Compound  Case  Functional  Remark  Core-level Hf 4f7/2 binding-energy shift (relative to Hf bonded to 4 O in gaseous Hf(OiPr)4) [eV]
OH-terminated m-HfO2(-111) (terminal OH: 2.3 nm⁻², bridging OH: 2.3 nm⁻²)  Hf atom (bonded to 4 O, and to 2 O of the surface) of intact adsorbed Hf(OiPr)4, coverage 0.57 per nm²  PBEsol ΔSCF on r²SCAN+rVV10 geometries  not checked against measurements; less sure for a transition metal in a compound  -0.16